[PBEsol] α-cristobalite SiO2(101) slab bearing 4.9 single silanols (≡Si-OH) per square nanometer of surface, band of the Si-O stretch of O bonded to Hf and Si (mixed with the Hf-O stretch of O bonded to Hf and Si; one mode per cell) at the reacting site before the step O-HfI3* + H → O-HfI2* + HI (earlier: HfI4 binds at O-H and loses I as HI), simulation cell of 1.6 nm² (remark: not checked against measurements; rough, from few k-points): IR intensity per cell summed over both in-plane directions = 300 km/mol